Crystal	Space group	Case	Theory	Result
tetragonal ordered Cs0.5Rb0.5PbI3	P4/mmm	-	GGA-PBE	mean electron effective mass 0.15 electron masses
ScSbSeTe2	-	sheet, +1% uniaxial strain along a shortest lattice vector, other dimensions held	GGA-PBE	energy relative to the unstrained cell 0.536 meV/atom; uniaxial stress, positive in tension 0.624 N/m